First-principles data

compound; space group; functional; gravimetric heat capacity at constant volume (298 K) [J/(g K)]
rhombohedral InLaPO; R-3m; DFT (r2SCAN); 0.299
orthorhombic potassium tetrabromoaluminate; Pnna; r2SCAN+rVV10; 0.365
cubic Sn2Ag3Ge3P6; I-43m; DFT (r2SCAN); 0.328
Cu3NbSe3S; R3m; DFT (r2SCAN); 0.337